Computed values

dihafnium selenide [#194], (0001) surface plane, film thickness 12.2 Å
functional: optB86b-vdW
remark: doubtful: it includes the strain energy of another functional's geometry
surface energy σ: 2.7 J/m^2

TiMnSb [#62], (010) surface plane, film thickness 7.6 Å
functional: r²SCAN+rVV10
remark: doubtful
surface energy σ: 1.5 J/m^2

Y2ScGe2 [#127], (100) surface plane, film thickness 10.9 Å
functional: PET-OMAD-S (machine-learned potential)
surface energy σ: 1.4 J/m^2

La2RuAlO6 [#148], (11-20) surface plane, film thickness 5.5 Å
functional: DFT (PBEsol)
surface energy σ: 1.2 J/m^2

MnGaAl2 [#139], (100) surface plane, film thickness 3.7 Å
functional: DFT (PBEsol)
surface energy σ: 1.5 J/m^2

NiCu2Zn3 [#123], (110) surface plane, film thickness 5.6 Å
functional: MS1
remark: doubtful: it includes the strain energy of another functional's geometry
surface energy σ: 1.5 J/m^2

La3PAs2 [#71], (001) surface plane, film thickness 12.9 Å
functional: r2SCAN meta-GGA
surface energy σ: 1.2 J/m^2

MgY8S4 [#87], (101) surface plane, film thickness 3.7 Å
functional: DFT-LDA
remark: doubtful: it includes the strain energy of another functional's geometry
surface energy σ: 1.4 J/m^2